First-principles data

formula	space group	system	method	result	experiment
ordered Mg0.75Cd0.25S	P-43m	uniaxial strain ε = -0.75% along [001]	r2SCAN	ρ_calc 2.803 g/cm^3; ⟨dNN⟩ 2.460 Å; distance from magnesium to the closest atom in its first coordination shell 2.448 Å; distance from Mg to its farthest first-shell neighbor 2.448 Å; avg. transverse strain εT 0.312 %	-
KLiHgTe2	I-4m2	-	PBEsol	ρ_calc 5.553 g/cm^3; ⟨dNN⟩ 3.030 Å; a-axis length 4.494 Å; unit-cell edge length c 14.86 Å; average Hg-site bond length (4 nearest neighbors) 2.854 Å	-
PdPt5Cu2	I4/mmm	-	r2SCAN	ρ_calc 17.52 g/cm^3; ⟨dNN⟩ 2.666 Å; a-axis length 3.883 Å; unit-cell edge length c 15.20 Å; average distance from Pt to its 12 nearest neighbors 2.737 Å; average distance from Pd to its 12 nearest neighbors 2.777 Å	-
Pt2IrCu3	P4/mmm	-	r2SCAN	ρ_calc 16.06 g/cm^3; ⟨dNN⟩ 2.631 Å; a-axis length 2.716 Å; unit-cell edge length c 10.83 Å; average Ir-site bond length (12 nearest neighbors) 2.652 Å	-
calcium hafnate	R-3	-	HSE06	ρ_calc 6.575 g/cm^3; ⟨dNN⟩ 2.092 Å; a-axis length 5.525 Å; unit-cell edge length c 15.28 Å; minimum nearest-neighbour distance for Hf 2.035 Å	-
LaYNb2O8	I-4	-	r2SCAN	ρ_calc 5.665 g/cm^3; ⟨dNN⟩ 1.963 Å; a-axis length 5.303 Å; unit-cell edge length c 11.29 Å; average distance from Y to its 8 nearest neighbors 2.389 Å; average distance from La to its 8 nearest neighbors 2.475 Å	-
ordered Mg0.25Cd0.25Zn0.5S	Cm	-	r2SCAN	ρ_calc 3.788 g/cm^3; ⟨dNN⟩ 2.374 Å; a-axis length 13.06 Å; b lattice parameter 3.928 Å; unit-cell edge length c 6.864 Å; cell angle beta (conventional cell) 99.77 degrees	-
In3AsSb2	P3m1	-	r2SCAN	ρ_calc 5.564 g/cm^3; ⟨dNN⟩ 2.741 Å; a-axis length 4.535 Å; unit-cell edge length c 11.11 Å; average In-site bond length (4 nearest neighbors) 2.778 Å	-
In6BAs7	R3m	-	r2SCAN	ρ_calc 5.476 g/cm^3; ⟨dNN⟩ 2.524 Å; a-axis length 4.212 Å; unit-cell edge length c 72.48 Å; average In-site bond length (4 nearest neighbors) 2.616 Å	-
Hf4N4At3Br	Fmm2	-	r2SCAN+D3(BJ)	ρ_calc 8.455 g/cm^3; ⟨dNN⟩ 2.404 Å; a-axis length 7.404 Å; b lattice parameter 8.191 Å; unit-cell edge length c 19.17 Å; average distance from At to its 2 nearest neighbors 3.025 Å	-
K2NaBi	F-43m	-	r2SCAN	ρ_calc 3.692 g/cm^3; ⟨dNN⟩ 3.565 Å; a-axis length 8.233 Å; average Bi-site bond length (8 nearest neighbors) 3.565 Å	-
rock-salt indium monoselenide	-	uniaxial strain ε = +3% along [001]	r2SCAN	ρ_calc 6.341 g/cm^3; ⟨dNN⟩ 2.899 Å; distance from indium to the closest atom in its first coordination shell 2.899 Å; distance from In to its farthest first-shell neighbor 3.019 Å; avg. transverse strain εT -1.109 %	unstrained InSe (phase not stated): density 5.55 g/cm³